Simulation summary

Hf2Zr2NbN5 [Imm2] by PET-OMAD-S (machine-learned potential) -> volume 11.4 Å³ per atom
ordered ScTe0.25Se0.75 [Pm-3m] by DFT-PBEsol -> volume 20.9 Å³ per atom
Zn3CdSe4 [Amm2] by vdW-DF-cx -> volume 26.0 Å³ per atom
CsFe2Se3 [Cmcm] by SevenNet-l3i5 (machine-learned potential) (remark: doubtful: it relaxed to a cell whose proportions differ from the given one's by over 8%) -> volume 29.8 Å³ per atom